Computed values

| Compound | Case | Theory | Remark | Result |
|---|---|---|---|---|
| O-site Cl dopant in amorphous InGaZnO (In/Ga/Zn = 3/2/1) | where the removed O had bonds to Ga (1.88 Å), Zn (1.98 Å) and In (2.36 and 2.58 Å) | DFT-HSE06 | a learned potential made the glass; not checked against measurements; one site in one model; includes a lasting rearrangement of the glass | charge-state transition level (+/-) under the CBM -0.81 eV |
| O-site Cl dopant in amorphous InGaZnO (In/Ga/Zn = 1/1/2) | mean of the values at the individual sites | HISS | a learned potential made the glass; not checked against measurements; some of its traps are shallow in r2SCAN, and may ionise in a larger cell | charge-state transition level (+/-) under the CBM -0.59 eV |
| substitutional N on the O site in amorphous In-Zn-O (In:Zn = 1:1) | at an O site with original bond lengths of 1.87 and 1.95 Å (Zn–O) and 2.03 Å (In–O) | HISS | a learned potential made the glass; not checked against measurements, and a related check on crystals missed; a single hole may be bound too weakly; one site in one model | charge-state transition level (+/0) under the CBM 1.16 eV; charge-state transition level (0/-) under the CBM 0.53 eV; charge-state transition level (+/0) referenced to the VBM 1.79 eV; charge-state transition level (0/-) referenced to the VBM 2.42 eV |
| N on O's site in amorphous InGaZnO4 (cooled at 3 K/ps) | mean over sites | HISS | a learned potential made the glass; not checked against measurements, and a related check on crystals missed | charge-state transition level (+/-) under the CBM 1.36 eV; charge-state transition level (+/-) referenced to the VBM 2.16 eV |
| O-site N dopant in amorphous InGaZnO (In/Ga/Zn = 2/1/1) | O site originally coordinated by Zn (1.94 Å) and three In (2.12, 2.14 and 2.19 Å) | DFT-r2SCAN | a learned potential made the glass; not checked against measurements, and a related check on crystals missed; a single hole may be bound too weakly; one site in one model | charge-state transition level (+/0) under the CBM 0.71 eV; charge-state transition level (0/-) under the CBM 0.73 eV; charge-state transition level (+/0) referenced to the VBM 0.54 eV; charge-state transition level (0/-) referenced to the VBM 0.52 eV |
| O-site N dopant in amorphous InGaZnO (In/Ga/Zn = 3/1/1) | where the host O had one 1.91 Å bond to Zn and two bonds to In of 2.02 and 2.03 Å | HISS | a learned potential made the glass; not checked against measurements, and a related check on crystals missed; a single hole may be bound too weakly; one site in one model | charge-state transition level (+/0) under the CBM 0.84 eV; charge-state transition level (0/-) under the CBM 0.84 eV; charge-state transition level (+/0) referenced to the VBM 2.28 eV; charge-state transition level (0/-) referenced to the VBM 2.27 eV |
| O interstitial in amorphous In-Ga-Zn-O (In:Ga:Zn = 5:1:3) | at a site where it rests at charge 0 as a peroxide ion, with O bonded to Zn at 2.02 Å, Zn at 2.10 Å, In at 2.23 Å, and O bonded to Zn at 2.00 Å, In at 2.31 Å | DD-PBE0 | a learned potential made the glass; not checked against measurements, and a related check on crystals missed; one site in one model | charge-state transition level (0/2-) under the CBM 1.17 eV; charge-state transition level (0/2-) referenced to the VBM 1.67 eV |
| F on O's site in amorphous In-Ga oxide (In:Ga = 3:1) | at an O site originally bonded to Ga at 1.82 Å, In at 2.23 Å, In at 2.24 Å | DD-PBE0 | a learned potential made the glass; not checked against measurements; one site in one model | charge-state transition level (+/-) under the CBM -1.17 eV |